DFT results

At the DFT-PBEsol level, the (100) surface of Co4Ni [C2/m] (7.1 Å film) shows an average DOS within approximately ±0.2 eV of the Fermi level of 1.128 states/eV per atom, a spin polarization near the Fermi level of -72.13 % and a largest on-site spin moment of 1.807 Bohr magnetons.